Computed values

r2SCAN meta-GGA predicts that Mg2Au5Ga (Pbam, no. 55) has a closest Au–Ga contact distance of 2.68 angstrom and a closest Mg–Au contact distance of 2.82 angstrom.